PBEsol run on Pd13 Tl9 in No. 164, r2SCAN lattice parameters and atomic positions finished: mean Fermi velocity = 5.09 ×10⁵ m/s
r2SCAN+SOC run on TiP-type HfAs in P63/mmc, r2SCAN structure finished: mean Fermi velocity = 4.89 ×10⁵ m/s
HSE06 run on CsCl-type LaIn, r2SCAN lattice parameters and atomic positions (remark: the lattice has imaginary phonons at 295 K in one or more functionals) finished: mean Fermi velocity = 7.89 ×10⁵ m/s
r2SCAN run on Hf1 Rh3 in No. 221, r2SCAN lattice parameters and atomic positions finished: mean Fermi velocity = 5.73 ×10⁵ m/s
HSE06 run on La3 Sb5 Zr1 in No. 193, r2SCAN lattice parameters and atomic positions (remark: without dispersion, so weakly bound layers or chains may lie too far apart) finished: mean Fermi velocity = 7.40 ×10⁵ m/s
LAK run on Ag1 Cd1 Sb1 in No. 216, r2SCAN lattice parameters and atomic positions (remark: without dispersion, so weakly bound layers or chains may lie too far apart) finished: mean Fermi velocity = 8.85 ×10⁵ m/s
r2SCAN run on C16 Zr2Ni in I4/mcm, r2SCAN structure finished: mean Fermi velocity = 2.85 ×10⁵ m/s
HSE06 run on As1 Si1 Ta1 in No. 129, r2SCAN lattice parameters and atomic positions finished: mean Fermi velocity = 5.35 ×10⁵ m/s
r2SCAN run on β-strontium disilicide, r2SCAN lattice parameters and atomic positions finished: mean Fermi velocity = 6.61 ×10⁵ m/s
HSE06 run on YPtP in P-6m2, r2SCAN structure finished: mean Fermi velocity = 7.26 ×10⁵ m/s
HSE06 run on Ge1 Os1 Ti1 in No. 46, crystal structure from r2SCAN, cell edges c, a, b in order of increasing length finished: mean Fermi velocity = 3.59 ×10⁵ m/s
HSE06 run on Be1 Ta2 in No. 140, r2SCAN lattice parameters and atomic positions finished: mean Fermi velocity = 5.23 ×10⁵ m/s
r2SCAN run on Cu1 Si1 Zr1 in No. 62, r2SCAN-optimized geometry with lattice parameters b < a < c finished: mean Fermi velocity = 3.92 ×10⁵ m/s
r2SCAN+SOC run on niccolite (nickel arsenide), r2SCAN lattice parameters and atomic positions (remark: the lattice has imaginary phonons at 295 K in one or more functionals) finished: mean Fermi velocity = 7.54 ×10⁵ m/s
r2SCAN+SOC run on Al4 La1 in No. 139, r2SCAN lattice parameters and atomic positions finished: mean Fermi velocity = 6.89 ×10⁵ m/s
PBEsol run on Heusler Pd2ScAl in No. 225, r2SCAN lattice parameters and atomic positions (remark: the lattice has imaginary phonons at 295 K in one or more functionals) finished: mean Fermi velocity = 6.52 ×10⁵ m/s
r2SCAN run on ScIrGe in Pnma, r2SCAN structure, axes b < a < c finished: mean Fermi velocity = 3.08 ×10⁵ m/s
r2SCAN+SOC run on CsHg in P-1, r2SCAN structure, axes a < b < c finished: mean Fermi velocity = 2.73 ×10⁵ m/s
LAK run on alpha-Ta2C in P-3m1, r2SCAN structure finished: mean Fermi velocity = 7.16 ×10⁵ m/s
HSE06 run on NiSb3 in Im-3, r2SCAN structure finished: mean Fermi velocity = 6.17 ×10⁵ m/s
PBEsol run on Rh3 W1 in No. 194, r2SCAN lattice parameters and atomic positions finished: mean Fermi velocity = 4.11 ×10⁵ m/s
r2SCAN+SOC run on Ge3 Nb5 in No. 193, r2SCAN lattice parameters and atomic positions finished: mean Fermi velocity = 2.42 ×10⁵ m/s
r2SCAN run on Pt2 Sn3 in No. 194, r2SCAN lattice parameters and atomic positions finished: mean Fermi velocity = 9.75 ×10⁵ m/s
PBEsol run on Cu2 P1 Ti1 in No. 141, r2SCAN lattice parameters and atomic positions finished: mean Fermi velocity = 3.34 ×10⁵ m/s